Compound  Symmetry  Case  Functional  Electronic density of states near the Fermi level (within about 0.2 eV) [states/eV per atom]
Hf3AuN  Pm-3m  biaxially strained by -1% in the (110) plane  HSE06  0.354